8-formula-unit BaZrO₃ perovskite supercell with 4 Sn substituted for Zr, one quasi-random cell, stress-free, space group P42/mmc, pseudocubic axes a ≤ b ≤ c
functional: r2SCAN+rVV10
remark: this method missed its lab check
soft-mode wavenumber along a: 125 cm⁻¹
frequency of the soft mode polarized along b: 125 cm⁻¹
soft-mode frequency (E ∥ c): 124 cm⁻¹
relative weight of the soft mode in the phonon part of the permittivity (E ∥ a): 0.38
relative contribution of the soft mode to the lattice dielectric constant along b: 0.38
relative weight of the soft mode in the phonon part of the permittivity (E ∥ c): 0.25

perovskite BaZrO₃ supercell of 8 formula units with 2 Zr replaced by Y and 1 O removed, lowest arrangement found, stress-free, space group Pmm2, pseudocubic axes a ≤ b ≤ c
functional: DFT-LDA
remark: the same calculation in r2SCAN+rVV10 missed its lab check; the cell is polar, so this may be a frozen ferroelectric's response
soft-mode wavenumber along a: 95 cm⁻¹
frequency of the soft mode polarized along b: 118 cm⁻¹
soft-mode frequency (E ∥ c): 139 cm⁻¹
relative weight of the soft mode in the phonon part of the permittivity (E ∥ a): 0.16
relative contribution of the soft mode to the lattice dielectric constant along b: 0.26
relative weight of the soft mode in the phonon part of the permittivity (E ∥ c): 0.18

coherent rutile TiO₂/ZrO₂ multilayer with periodic (100) stacking, 7 and 1 cation planes in turn, stress-free, space group P2, the ideal rutile cell's axes
functional: r2SCAN+rVV10
remark: this method missed its lab check; the rutile cell can't hold a distortion that may lower it; functionals disagree on whether it's polar; the cell is polar, so this may be a frozen ferroelectric's response; undoped rutile TiO2 comes out much too soft
soft-mode wavenumber along a: 131 cm⁻¹
frequency of the soft mode polarized along b: 115 cm⁻¹
soft-mode frequency (E ∥ c): 31 cm⁻¹
relative weight of the soft mode in the phonon part of the permittivity (E ∥ a): 0.74
relative contribution of the soft mode to the lattice dielectric constant along b: 0.89
relative weight of the soft mode in the phonon part of the permittivity (E ∥ c): 0.85

rutile TiO2 with 1 Er for Ti and 1 F for O in 8 formula units, lowest arrangement found, stress-free, space group Cm, the ideal rutile cell's axes a ≤ b
functional: DFT-LDA
remark: the same calculation in r2SCAN+rVV10 missed its lab check; functionals disagree on how polar it is; the cell is polar, so this may be a frozen ferroelectric's response; undoped rutile TiO2 comes out much too soft
soft-mode wavenumber along a: 71 cm⁻¹
frequency of the soft mode polarized along b: 71 cm⁻¹
relative weight of the soft mode in the phonon part of the permittivity (E ∥ a): 0.11
relative contribution of the soft mode to the lattice dielectric constant along b: 0.11
relative weight of the soft mode in the phonon part of the permittivity (E ∥ c): 0.15

8-formula-unit PbTiO₃ perovskite supercell with 2 Zr substituted for Ti, one quasi-random cell, stress-free, space group P4mm, pseudocubic axes a ≤ b ≤ c
functional: DFT (PBEsol)
remark: the same calculation in r2SCAN+rVV10 missed its lab check; functionals give different forms of the perovskite cell; the cell is polar, so this may be a frozen ferroelectric's response
soft-mode wavenumber along a: 74 cm⁻¹
frequency of the soft mode polarized along b: 74 cm⁻¹
soft-mode frequency (E ∥ c): 145 cm⁻¹
relative weight of the soft mode in the phonon part of the permittivity (E ∥ a): 0.61
relative contribution of the soft mode to the lattice dielectric constant along b: 0.61
relative weight of the soft mode in the phonon part of the permittivity (E ∥ c): 0.16

rock-salt-structured CaO with Ca-site Mg substitution (4 in 16 f.u.), one quasi-random cell, stress-free, space group Cm, pseudocubic axes a ≤ b ≤ c
functional: DFT (PBEsol)
remark: the same calculation in r2SCAN+rVV10 missed its lab check
soft-mode wavenumber along a: 246 cm⁻¹
frequency of the soft mode polarized along b: 246 cm⁻¹
soft-mode frequency (E ∥ c): 85 cm⁻¹
relative weight of the soft mode in the phonon part of the permittivity (E ∥ a): 0.11
relative contribution of the soft mode to the lattice dielectric constant along b: 0.11
relative weight of the soft mode in the phonon part of the permittivity (E ∥ c): 0.48

rutile TiO₂ with 2 Ti replaced by Zn and 4 by Sb in a supercell of 12 formula units, lowest arrangement found, stress-free, space group Cmmm, the ideal rutile cell's axes a ≤ b
functional: r2SCAN+rVV10
remark: this method missed its lab check; undoped rutile TiO2 comes out much too soft
soft-mode wavenumber along a: 226 cm⁻¹
frequency of the soft mode polarized along b: 226 cm⁻¹
soft-mode frequency (E ∥ c): 152 cm⁻¹
relative weight of the soft mode in the phonon part of the permittivity (E ∥ a): 0.17
relative contribution of the soft mode to the lattice dielectric constant along b: 0.17
relative weight of the soft mode in the phonon part of the permittivity (E ∥ c): 0.40

RP-structured Ca₄Hf₃O₁₀, (001) film at +2% biaxial strain, space group P21/c, the ideal Ruddlesden-Popper cell's axes a ≤ b
functional: r2SCAN+rVV10
remark: this method missed its lab check; the Ruddlesden-Popper cell can't hold tilts that may lower it; r2SCAN+rVV10 missed a lab check of how strain shifts anatase's soft mode
soft-mode wavenumber along a: 161 cm⁻¹
frequency of the soft mode polarized along b: 161 cm⁻¹
soft-mode frequency (E ∥ c): 129 cm⁻¹
relative weight of the soft mode in the phonon part of the permittivity (E ∥ a): 0.12
relative contribution of the soft mode to the lattice dielectric constant along b: 0.12
relative weight of the soft mode in the phonon part of the permittivity (E ∥ c): 0.13

halite-structure MgO with 2 Al plus 2 Li on the Mg sublattice, 16 formula units per cell, lowest arrangement found, stress-free, space group P4/mmm, pseudocubic axes a ≤ b ≤ c
functional: DFT-LDA
remark: the same calculation in r2SCAN+rVV10 missed its lab check
soft-mode wavenumber along a: 220 cm⁻¹
frequency of the soft mode polarized along b: 217 cm⁻¹
soft-mode frequency (E ∥ c): 217 cm⁻¹
relative weight of the soft mode in the phonon part of the permittivity (E ∥ a): 0.51
relative contribution of the soft mode to the lattice dielectric constant along b: 0.32
relative weight of the soft mode in the phonon part of the permittivity (E ∥ c): 0.32

8-formula-unit SrTiO₃ perovskite supercell with 4 Ba substituted for Sr, one quasi-random cell, (111) film at -2% biaxial strain, space group C2/c, pseudocubic axes a ≤ b ≤ c
functional: DFT-LDA
remark: the same calculation in r2SCAN+rVV10 missed its lab check; functionals disagree on whether it's polar; for one orientation of the dopants; its symmetry isn't settled; r2SCAN+rVV10 missed a lab check of how strain shifts anatase's soft mode; omits the quantum motion that keeps real SrTiO3 non-polar
soft-mode wavenumber along a: 10 cm⁻¹
frequency of the soft mode polarized along b: 10 cm⁻¹
soft-mode frequency (E ∥ c): 10 cm⁻¹
relative weight of the soft mode in the phonon part of the permittivity (E ∥ a): 0.97
relative contribution of the soft mode to the lattice dielectric constant along b: 0.97
relative weight of the soft mode in the phonon part of the permittivity (E ∥ c): 0.96

a (001) superlattice of perovskite SrTiO3 and CaTiO3, 3 and 1 cation planes in turn, stress-free, space group Pmc21, pseudocubic axes a ≤ b
functional: DFT-LDA
remark: the same calculation in r2SCAN+rVV10 missed its lab check; the cell is polar, so this may be a frozen ferroelectric's response; omits the quantum motion that keeps real SrTiO3 non-polar
soft-mode wavenumber along a: 91 cm⁻¹
frequency of the soft mode polarized along b: 91 cm⁻¹
soft-mode frequency (E ∥ c): 91 cm⁻¹
relative weight of the soft mode in the phonon part of the permittivity (E ∥ a): 0.13
relative contribution of the soft mode to the lattice dielectric constant along b: 0.13
relative weight of the soft mode in the phonon part of the permittivity (E ∥ c): 0.58

coherent rutile TiO₂/GeO₂ multilayer with periodic (101) stacking, 3 and 1 cation planes in turn, stress-free, space group P21/c, the ideal rutile cell's axes
functional: DFT-LDA
remark: the same calculation in r2SCAN+rVV10 missed its lab check; undoped rutile TiO2 comes out much too soft
soft-mode wavenumber along a: 80 cm⁻¹
frequency of the soft mode polarized along b: 120 cm⁻¹
soft-mode frequency (E ∥ c): 80 cm⁻¹
relative weight of the soft mode in the phonon part of the permittivity (E ∥ a): 0.25
relative contribution of the soft mode to the lattice dielectric constant along b: 0.31
relative weight of the soft mode in the phonon part of the permittivity (E ∥ c): 0.30

PbTiO₃ perovskite, (111) film at -2% biaxial strain, space group Cm, pseudocubic axes a ≤ b ≤ c
functional: DFT-LDA
remark: the same calculation in r2SCAN+rVV10 missed its lab check; functionals give different space groups; the cell is polar, so this may be a frozen ferroelectric's response; one mode may be slightly unstable; r2SCAN+rVV10 missed a lab check of how strain shifts anatase's soft mode
soft-mode wavenumber along a: 66 cm⁻¹
frequency of the soft mode polarized along b: 66 cm⁻¹
soft-mode frequency (E ∥ c): 66 cm⁻¹
relative weight of the soft mode in the phonon part of the permittivity (E ∥ a): 0.24
relative contribution of the soft mode to the lattice dielectric constant along b: 0.24
relative weight of the soft mode in the phonon part of the permittivity (E ∥ c): 0.79

BaZrO₃ in the perovskite structure with 1 vacant Zr site and 2 vacant O sites for every 8 formula units, lowest arrangement found, stress-free, space group Pm, pseudocubic axes a ≤ b ≤ c
functional: r2SCAN+rVV10
remark: this method missed its lab check; the cell is polar, so this may be a frozen ferroelectric's response
soft-mode wavenumber along a: 62 cm⁻¹
frequency of the soft mode polarized along b: 53 cm⁻¹
soft-mode frequency (E ∥ c): 141 cm⁻¹
relative weight of the soft mode in the phonon part of the permittivity (E ∥ a): 0.22
relative contribution of the soft mode to the lattice dielectric constant along b: 0.13
relative weight of the soft mode in the phonon part of the permittivity (E ∥ c): 0.15

perovskite NaTaO3, (001) film at +2% biaxial strain, space group Amm2, pseudocubic axes a ≤ b
functional: DFT-LDA
remark: the same calculation in r2SCAN+rVV10 missed its lab check; the cell is polar, so this may be a frozen ferroelectric's response; its symmetry isn't settled; r2SCAN+rVV10 missed a lab check of how strain shifts anatase's soft mode; the soft mode is very sensitive to the pseudopotentials
soft-mode wavenumber along a: 57 cm⁻¹
frequency of the soft mode polarized along b: 50 cm⁻¹
soft-mode frequency (E ∥ c): 14 cm⁻¹
relative weight of the soft mode in the phonon part of the permittivity (E ∥ a): 0.87
relative contribution of the soft mode to the lattice dielectric constant along b: 0.86
relative weight of the soft mode in the phonon part of the permittivity (E ∥ c): 0.17

a (111) superlattice of perovskite BaTiO3 and BaZrO3, 1 and 1 cation planes in turn, stress-free, space group Fm-3m, pseudocubic axes a ≤ b ≤ c
functional: DFT-LDA
remark: the same calculation in r2SCAN+rVV10 missed its lab check
soft-mode wavenumber along a: 133 cm⁻¹
frequency of the soft mode polarized along b: 133 cm⁻¹
soft-mode frequency (E ∥ c): 133 cm⁻¹
relative weight of the soft mode in the phonon part of the permittivity (E ∥ a): 0.63
relative contribution of the soft mode to the lattice dielectric constant along b: 0.63
relative weight of the soft mode in the phonon part of the permittivity (E ∥ c): 0.63

perovskite SrZrO3 with 1 Sc for Zr and 1 Ta for Zr in 8 formula units, lowest arrangement found, stress-free, space group P-1, pseudocubic axes a ≤ b ≤ c
functional: DFT (PBEsol)
remark: the same calculation in r2SCAN+rVV10 missed its lab check; its force constants are noisier than usual
soft-mode wavenumber along a: 117 cm⁻¹
frequency of the soft mode polarized along b: 139 cm⁻¹
soft-mode frequency (E ∥ c): 153 cm⁻¹
relative weight of the soft mode in the phonon part of the permittivity (E ∥ a): 0.13
relative contribution of the soft mode to the lattice dielectric constant along b: 0.09
relative weight of the soft mode in the phonon part of the permittivity (E ∥ c): 0.18

Nd/Al co-doped BaTiO₃ perovskite (2 Nd replacing Ba and 2 Al replacing Ti per 8 f.u.), one quasi-random cell, stress-free, space group Cm, pseudocubic axes a ≤ b ≤ c
functional: DFT (PBEsol)
remark: the same calculation in r2SCAN+rVV10 missed its lab check; the cell is polar, so this may be a frozen ferroelectric's response
soft-mode wavenumber along a: 52 cm⁻¹
frequency of the soft mode polarized along b: 86 cm⁻¹
soft-mode frequency (E ∥ c): 86 cm⁻¹
relative weight of the soft mode in the phonon part of the permittivity (E ∥ a): 0.64
relative contribution of the soft mode to the lattice dielectric constant along b: 0.16
relative weight of the soft mode in the phonon part of the permittivity (E ∥ c): 0.16

rutile TiO2 with 1 S for O in 16 formula units, stress-free, space group Fmm2, the ideal rutile cell's axes a ≤ b
functional: DFT (PBEsol)
remark: the same calculation in r2SCAN+rVV10 missed its lab check; the rutile cell can't hold a distortion that may lower it; the cell is polar, so this may be a frozen ferroelectric's response; undoped rutile TiO2 comes out much too soft
soft-mode wavenumber along a: 36 cm⁻¹
frequency of the soft mode polarized along b: 36 cm⁻¹
soft-mode frequency (E ∥ c): 44 cm⁻¹
relative weight of the soft mode in the phonon part of the permittivity (E ∥ a): 0.70
relative contribution of the soft mode to the lattice dielectric constant along b: 0.70
relative weight of the soft mode in the phonon part of the permittivity (E ∥ c): 0.67

anatase TiO2 with 2 La for Ti and 1 W for Ti in 16 formula units, lowest arrangement found, stress-free, space group P1, the ideal anatase cell's axes a ≤ b
functional: DFT (PBEsol)
remark: the same calculation in r2SCAN+rVV10 missed its lab check; the cell is polar, so this may be a frozen ferroelectric's response
soft-mode wavenumber along a: 228 cm⁻¹
frequency of the soft mode polarized along b: 74 cm⁻¹
soft-mode frequency (E ∥ c): 279 cm⁻¹
relative weight of the soft mode in the phonon part of the permittivity (E ∥ a): 0.13
relative contribution of the soft mode to the lattice dielectric constant along b: 0.13
relative weight of the soft mode in the phonon part of the permittivity (E ∥ c): 0.12